Calculated properties

We ran r2SCAN+SOC on conduction electrons in tellurium tetrafluoride (No. 19) and found that its maximum PF/τ at 300 K is 13 ×10¹⁰ W/(m K² s), its maximum PF/τ at 600 K is 25 ×10¹⁰ W/(m K² s) and its maximum PF/τ at 900 K is 29 ×10¹⁰ W/(m K² s).
When conduction electrons in CuScAs₂O₇ (No. 5) is calculated with r2SCAN+SOC (remark: The undoped crystal's own electrons and holes change the coefficient by 10 μV/K or more up to 10¹⁸ per cm³ at 600 K and up to 10¹⁹ at 900 K, and the second set's often at heavier doping and lower temperature too. Those values hang on the gap, and on giving electrons and holes the same relaxation time. r2SCAN usually makes a gap too narrow. HSE06 gives these bands a gap of 2.11 eV), the maximum PF/τ at 300 K is 2.8 ×10¹⁰ W/(m K² s), the maximum PF/τ at 600 K is 7.8 ×10¹⁰ W/(m K² s) and the maximum PF/τ at 900 K is 14 ×10¹⁰ W/(m K² s).